[r2SCAN+rVV10 with HSE06 band edges] ordered GeSe₀.₂₅S₀.₇₅ in P-1, N atom occupying a Se lattice site, an ordered alloy, in the growth that favours it most, with chemical potentials relative to the elements of -1.03 eV for N and -0.48 eV for Se (remark: the defect may not keep this charge in a larger cell; not checked against measurements): defect formation energy at the valence band maximum (q = +1) = 2.52 eV
[harmonic transition-state theory on optB88-vdW//rev-vdW-DF2] dissociation of adsorbed CH₃CH₂CHCH₂ into adsorbed CH₃CHCHCH₂ and H on Rh(100) (remark: the same calculation in rev-vdW-DF2 missed its lab check on barriers): log10 of the rate constant of the forward reaction in s⁻¹ at 200 °C = 11.0, log10 of the rate constant of the forward reaction in s⁻¹ at 300 °C = 11.3, log10 of the rate constant of the forward reaction in s⁻¹ at 400 °C = 11.6, log10 of the reverse reaction rate per site in s⁻¹ at unit coverages and 300 °C = 6.4, base-10 logarithm of the reactive sticking coefficient at 300 °C = 0.0
[DFT (r2SCAN)] HfSiO₄ in I4₁/amd, H interstitial adjacent to the Hf vacancy, charge -1 (remark: such values missed their lab check): initial-state chemical shift of the silicon 2p binding energy for one atom 2.8 Å from the centre of the defect, referenced to the perfect lattice = -0.82 eV, initial-state chemical shift of the oxygen 1s binding energy for one atom 2.8 Å from the centre of the defect, referenced to the perfect lattice = -1.54 eV, initial-state chemical shift of the oxygen 1s binding energy for one atom 2.9 Å from the centre of the defect, referenced to the perfect lattice = 2.30 eV, initial-state chemical shift of the silicon 2p binding energy for one atom 3.0 Å from the centre of the defect, referenced to the perfect lattice = 0.02 eV, initial-state chemical shift of the silicon 2p binding energy for one atom 3.3 Å from the centre of the defect, referenced to the perfect lattice = -0.11 eV, initial-state O 1s core-level binding-energy shift relative to the perfect crystal (single atom 3.5 Å from the defect center, lower value of the 2 inequivalent sites at that distance) = -0.37 eV
[DFT (r2SCAN)] non-crystalline In-Ga oxide of metal composition In:Ga = 1:5, In atom (bonded to 6 O; to 5 O without the defect; 2.78 Å from the defect) at interstitial H (charge +1; as a hydroxyl; nearest metals Ga at 2.5 Å, Ga at 2.6 Å, In at 2.8 Å, Ga at 2.8 Å and Ga at 2.8 Å) (remark: such values missed their lab check, which had only other elements; a learned potential made the glass; includes a lasting rearrangement of the glass): nuclear quadrupole interaction constant C_Q(¹¹⁵In) = -104 MHz, quadrupolar asymmetry parameter η_Q = 0.56
[PBEsol ΔSCF on r2SCAN+rVV10 geometries] clean β-Si₃N₄(0001) slab, N atom (in C8H19N2Si; bonded to C and Si, and to Si of the surface; N-C 1.49 Å, N-Si 1.75 Å, N-surface Si 1.71 Å) of reacted SiH2(NHtBu)2 (split into C8H19N2Si (on N and Si), H (on Si) and 2 × H (on N)), coverage 0.67 per nm² (remark: its lab check passed, but had no case like this; the surface is metastable, as it has a lower form; other products may be lower): N 1s binding energy (referenced to the vacuum level of the adsorbate-free surface, calibrated to one measured line) = 403.19 eV, ΔBE(N 1s) vs. the substrate peak = 0.38 eV
[optB88-vdW//rev-vdW-DF2] CH₃CH(CH₃)NC(CH₃)NC(CH₃)CH₃* on Al-terminated NiAl(100) (remark: the same calculation in rev-vdW-DF2 missed its lab check on binding energies): ΔG_ads (harmonic approximation, 200 °C, 10 Pa) = -2.10 eV, ΔG_ads (harmonic approximation, 300 °C, 10 Pa) = -1.77 eV, ΔG_ads (harmonic approximation, 400 °C, 10 Pa) = -1.45 eV
[rev-vdW-DF2] bare β-Ga2O3(010), ordered monolayer of the amine C4H11N (R-NH2 → RNH2*, R = butyl), 1.46 molecules per nm², 1 per cell (remark: this kind of calculation missed its lab check): film thickness from the topmost atom of the uncoated substrate to the topmost atom of the monolayer, ignoring hydrogen = 3.8 angstrom
[HSE06 ΔSCF on r2SCAN geometries] ordered Hf₀.₅Zr₀.₅O₂ in Pc, Y atom occupying a Zr lattice site adjacent to an Al atom occupying a Zr lattice site, polar orthorhombic phase, Hf and Zr in alternate (001) planes, charge 0, atom: Al with 6 O at 1.84 to 2.17 Å, part of the defect (remark: such values missed their lab check, which had only other elements): Al 2p binding energy minus that of aluminum substituting for hafnium in charge state -1 = 0.30 eV
[DFT (r2SCAN)] Zn interstitial in a-Ti₃₅Al₁₅N₅₀, relaxed from the largest voids, mean over sites (remark: a learned potential made the glass): Bader charge of Zn at the saddle point of the lowest-barrier hop = 0.36 e, Bader volume of Zn at the transition state of the easiest hop = 13.8 Å^3, μ(Zn) at the saddle point, lowest-barrier hop = 0 μB, nearest-neighbor distance of Zn at the saddle point of the lowest-barrier hop = 2.03 angstrom
[DFT (r2SCAN)] non-crystalline In-Ga oxide of metal composition In:Ga = 2:1, O atom (bonded to 2 In and 1 Ga; to 3 In and 1 Ga without the defect; 2.72 Å from the defect) at an O vacancy (charge 0; the missing O was bonded to 1 In and 2 Ga; nearest metals In at 1.5 Å, Ga at 1.9 Å, In at 3.2 Å, Ga at 3.2 Å and Ga at 3.4 Å) (remark: such values missed their lab check; a learned potential made the glass; includes a lasting rearrangement of the glass): C_Q(¹⁷O) = 5.29 MHz, quadrupolar asymmetry parameter η_Q = 0.21
[hybrid DFT (HSE06)] monoclinic HfO₂ in P2₁/c, Cu interstitial adjacent to a La atom occupying a Hf lattice site, in its lowest form at each charge (remark: not checked against measurements): relaxation volume (charge state +2, electron reservoir at the VBM) = 22.5 Å^3, relaxation volume for q = +2, E_F at the CBM = 22.6 Å^3, biaxial strain coefficient of the formation energy ((001) plane, tensile strain positive) in charge state +2, Fermi energy at the valence-band maximum = -381 meV/%, linear coefficient of E_f(ε) for uniaxial stress in the [100] direction, ε > 0 in tension, charge state +2, ε_F at the VBM = -154 meV/%
[transition-state theory with Eckart tunneling on PW6B95-D3(BJ)//ωB97X-D3(BJ)] the gas-phase protolysis Ta(CH3O)5 + N2H4 → Ta(NH2NH)(CH3O)4 + CH3OH (remark: the same calculation in ωB97M-V missed its lab check on rates): log10 of the bimolecular rate constant in cm³/(molecule·s) at 100 °C (high-pressure limit) = -17.6, log10 of the bimolecular rate constant in cm³/(molecule·s) at 200 °C (high-pressure limit) = -17.0, log10 of the bimolecular rate constant in cm³/(molecule·s) at 300 °C (high-pressure limit) = -16.6, log10 of the bimolecular rate constant in cm³/(molecule·s) at 400 °C (high-pressure limit) = -16.3
[r2SCAN+rVV10] clean (100) surface of cubic TaN after uptake of 5.2 H atoms/nm², reaction 1/2 H2(g) → H(surface), 0.77 nm² cell (remark: not checked against measurements; r2SCAN+rVV10's magnetism here may be an artefact; the slab may be too thin; the starting surface has a lower form): mean energy of reaction for building up this coverage from zero = -0.41 eV, mean reaction energy between 2.6 nm⁻² and this coverage = -0.36 eV
[DFT (r2SCAN)] amorphous mixed oxide of indium, gallium and zinc in the atomic proportions 1:3:6, O atom (bonded to 2 Ga and 1 Zn; 3.05 Å from the defect) at an O vacancy holding one H (charge -1; as H on metal; the missing O was bonded to 1 In, 1 Ga and 2 Zn; nearest metals Zn at 1.9 Å, Zn at 2.0 Å, Ga at 2.0 Å, In at 2.2 Å and Zn at 2.8 Å) (remark: not checked against measurements; a learned potential made the glass; it may ionize in a larger cell; metals trap two of the electrons, and in HSE06 such forms are almost never as stable as charge +1; without the cell's charged background, about 0.2 eV higher per unit of positive charge; with the core hole its sign may differ): initial-state O 1s core-level shift (CLS) from the mean O binding energy in the defect-free film = 0.20 eV, O 1s binding energy shift without final-state effects, relative to the same atom in the absence of the defect = 0.02 eV
[rev-vdW-DF2] CHOH on ruthenium(0001) with a chd precoverage of 1.3 per nm², 1.59 nm² cell, chd: 1,3-cyclohexadiene (remark: an adsorbed state may be short-lived; the search may have missed a lower arrangement of the layer): smallest bond length between C of the adsorbate and Ru of the surface = 2.06 angstrom, smallest bond length between O of the adsorbate and Ru of the surface = 2.23 angstrom, length of the C–H bond in the adsorbed state = 1.10 angstrom, length of the C–O bond in the adsorbed state = 1.50 angstrom, length of the O–H bond in the adsorbed state = 0.98 angstrom
[binary-encounter-Bethe (BEB) theory on G0W0 levels//ωB97X-D3(BJ)] gaseous CO(OH)2, name: carbonic acid (remark: not checked against measurements): total ionisation cross section σ_ion for 12 eV electrons = 0.00963 Å², total ionisation cross section σ_ion for 15 eV electrons = 0.365 Å², total ionisation cross section σ_ion for 20 eV electrons = 1.44 Å², total ionisation cross section σ_ion for 30 eV electrons = 3.54 Å², total ionisation cross section σ_ion for 50 eV electrons = 5.75 Å², total ionisation cross section σ_ion for 70 eV electrons = 6.58 Å²
[r2SCAN + T-matrix and Boltzmann transport] GaSb-I, Er atom occupying a Ga lattice site, neutral, Er relaxed off the site, like an interstitial beside a vacancy, 1e20 defects/cm³ (remark: this method missed its lab check): lattice contribution to thermal conductivity at 300 K including boundary scattering with L_b = 20 nm = 2.75 W m⁻¹ K⁻¹, lattice contribution to thermal conductivity at 300 K including boundary scattering with L_b = 100 nm = 4.39 W m⁻¹ K⁻¹, lattice contribution to thermal conductivity at 300 K including boundary scattering with L_b = 1000 nm = 6.75 W m⁻¹ K⁻¹
[ωB97X-D3(BJ)] gaseous Co(C2Me2)(CO)2(NO)⁺, doublet, cation of: (2-butyne)dicarbonyl(nitrosyl)cobalt: Hirshfeld spin population on the 2-butyne ligand = 0.07, min. Hirshfeld spin pop., single carbonyl ligand = 0.00, maximum Hirshfeld spin on an individual carbonyl ligand = 0.02, Hirshfeld group spin population of the nitrosyl fragment = -0.83
[r2SCAN on HSE06 geometries] rutile SnO₂, Zn atom occupying a Sn lattice site, charge +1, spin 3/2, about Cs symmetry, nucleus: Sn with 6 O at 2.01 to 2.15 Å, 2.15 Å from the atom with the most spin, mean of 2 alike (remark: a lower, rearranged state exists): Voronoi spin population of the atom = -0.008 electrons
[harmonic transition-state theory on rev-vdW-DF2] Co(tmeda)(CH₃)Cl(ads) + H(ads) → Co(tmeda)Cl(ads) + CH₄(ads) on Co(0001), tmeda: tetramethylethylenediamine (remark: this method missed its lab check on barriers; a pose with a barely broken bond is lower; the barrier may be far too high, as the path may not begin at the reactant's lowest pose; only an estimate, as no saddle converged; further bonds break past the saddle): log10 of the reverse reaction rate per site in s⁻¹ at unit coverages and 300 °C = -6.9
[RPBE-D3//r2SCAN+rVV10] acetylacetone (enol) adsorbed on bare diamond(100), with symmetric dimers (2×1), coverage 0.99 per nm², reacted: split into C5H7O2 (on C) and H (on C), 1 O-H bond opened and 1 C-O bond formed (remark: the same calculation in r2SCAN+rVV10 missed its lab check; other products may be lower): reactive chemisorption energy, gas-phase reference (negative = exothermic) = -5.35 eV
[r2SCAN ΔSCF on r2SCAN+rVV10 geometries] bare TiN(100), surface N atom (bonded to 5 Ti, and to C of the adsorbate; 0.1 Å below the adsorbate-free surface's top heavy atom) beside intact adsorbed CF, coverage 0.86 per nm² (remark: its lab check passed, but had no case like this; at best metastable, as a reacted form is lower): binding energy of the N 1s photoemission line (zero at the Fermi level, calibrated using one measured line) = 397.98 eV, ΔBE(N 1s) vs. the substrate peak = 0.77 eV, initial-state contribution to the substrate-referenced nitrogen 1s binding-energy shift = 0.49 eV, final-state component of the N 1s CLS (referenced to the substrate line) = 0.28 eV
[r2SCAN+rVV10] hydroxylated MgO(111), with 13.1 bridging OH per nm², after adsorbing 2.2 HCl per nm², 0.92 nm² cell: highest occupied state of the slab's upper half relative to the vacuum level = -6.45 eV, LUMO level of the upper half of the slab relative to vacuum = -1.74 eV
[G0W0@ωB97X-D3(BJ)//ωB97X-D3(BJ)] gaseous Zn(allyl)2, name: bis(allyl)zinc (remark: not checked against measurements): BE of occupied level 8 (levels counted from the highest, degeneracies grouped) = 13.2 eV, BE of occupied level 9 (levels counted from the highest, degeneracies grouped) = 14.3 eV, BE of occupied level 10 (levels counted from the highest, degeneracies grouped) = 14.4 eV, BE of occupied level 11 (levels counted from the highest, degeneracies grouped) = 15.5 eV, BE of occupied level 12 (levels counted from the highest, degeneracies grouped) = 15.7 eV, BE of occupied level 13 (levels counted from the highest, degeneracies grouped) = 16.7 eV